stepped (0001) surface of 4H-SiC (bilayer step height), all other surface sites capped by H, reaction C2H4(g) → C2H4* (addition to dangling bonds; one C atom bonds to each site) at an atom of a step's edge and a top atom bonded to it (bare C and bare Si), 2.62 nm² slab cell by r2SCAN+rVV10 (remark: not checked against measurements) → adsorption energy before reaction (negative if bound) -0.67 eV, E(product) − E(separated reactants) -2.53 eV